formula & space group & system & theory & remark & result \\
\hline
Nb$_8$Ir(100) slab & I4/mmm & 9.7 Å thick layer & MS1 & doubtful: it includes the strain energy of another functional's geometry & surface energy per unit area 2.87 J m-2 \\
elpasolite-type K$_2$LiFeF$_6$ & - & neutral lithium-on-iron antisite (Li$_\text{Fe}$), supercell of 40 atoms & DD-RSH-CAM & - & computed maximum gap around the Fermi energy 7.534 eV; computed energy of the lowest unoccupied state relative to the highest occupied state 0.000 eV; net spin magnetic moment per cell 13 Bohr magnetons; largest on-site spin moment 4.235 Bohr magnetons \\
Pb$_3$SSe$_2$ & P2$_1$/m & neutral lead monovacancy (V$_\text{Pb}$) (next to 3 S and 3 Se), supercell of 24 atoms & hybrid DFT (HSE06) & - & computed maximum gap around the Fermi energy 0.993 eV; computed energy of the lowest unoccupied state relative to the highest occupied state 0.000 eV \\
AuCuIn$_4$ & P4/mmm & - & WC & - & density of states within about 0.2 eV of the Fermi energy 0.336 states/eV per atom \\